First-principles data

cadmium(II) telluride, As–vacancy complex (As_Te–v_Te), in the q = +1 charge state; DFT-r2SCAN (remark: such values missed their lab check, which had only other elements); Cd 3d E_B(defective) − E_B(pristine) in the initial-state picture for an atom 2.0 Å from the defect centre: 0.22 eV; initial-state Cd 3d core-level binding-energy shift relative to the perfect crystal, averaged over 2 atoms 3.5 Å from the defect center: -0.07 eV; initial-state Te 3d core-level binding-energy shift relative to the perfect crystal, averaged over 2 atoms 4.0 Å from the defect center: 0.29 eV; initial-state Cd 3d core-level binding-energy shift relative to the perfect crystal, averaged over 2 atoms 4.2 Å from the defect center: 0.65 eV; Cd 3d E_B(defective) − E_B(pristine) in the initial-state picture for an atom 4.7 Å from the defect centre: -0.15 eV; Te 3d E_B(defective) − E_B(pristine) in the initial-state picture for an atom 5.2 Å from the defect centre: 0.12 eV